Simulation summary

Q: What does PW6B95-D3(BJ)//ωB97X-D3(BJ) give for the gas-phase silylation WH2Cp2 + SiHCl3 → WH(SiCl3)Cp2 + H2 (remark: not checked against measurements)?
A: The ΔH_rxn at 298 K is -79.7 kJ/mol.

Task: estimate the RPBE at r2SCAN's lattice result for the Si–C complex (Si_Al–C_N) in AlN (Cs geometry, charge q = 0).
Answer: length of the defect's Si-C bond 1.783 angstrom